DFT results

According to DFT-r2SCAN, Cu₂NiSr₃ (space group C2/m) has a density of 4.53 g/cm³, a cohesive energy of 2.98 eV/atom and a states at Fermi level of 0.468 per eV per atom.
According to DFT-r2SCAN, AlFe₂W₈ (space group Cmmm) has a density of 16.04 g/cm³, an energy above competing phases of 71 meV/atom, a cohesive energy of 6.96 eV/atom and a states at Fermi level of 0.42 per eV per atom.
At the r²SCAN+rVV10 level, Zr14NbAg2Hg2Sn (space group P42/m) shows a density of 8.26 g/cm³, an energy above competing phases of 40 meV/atom, a cohesive energy of 5.26 eV/atom and a states at Fermi level of 0.60 per eV per atom.
According to DFT-r2SCAN, GaZr4N4 (space group Cmcm) has a density of 6.97 g/cm³, an energy above competing phases of 80 meV/atom, a cohesive energy of 6.63 eV/atom and a states at Fermi level of 0.33 per eV per atom.
At the DFT-r2SCAN level, BaCu₂Si (space group P6₃/mmc) shows a density of 5.72 g/cm³, an energy above competing phases of -23 meV/atom, a cohesive energy of 3.92 eV/atom and a states at Fermi level of 0.38 per eV per atom.
At the DFT-r2SCAN level, C₃N₆Y₂ (space group R-3c) shows a density of 2.77 g/cm³, an energy above competing phases of 6 meV/atom and a cohesive energy of 6.36 eV/atom.
According to r²SCAN+rVV10, BaY2SiO3N2 (space group I4cm) has a density of 5.87 g/cm³, an energy above competing phases of 85 meV/atom and a cohesive energy of 6.49 eV/atom.
According to r²SCAN+rVV10, AsIn₂LiSeTe (space group P-4m2) has a density of 5.00 g/cm³, an energy above competing phases of 13 meV/atom and a cohesive energy of 3.23 eV/atom.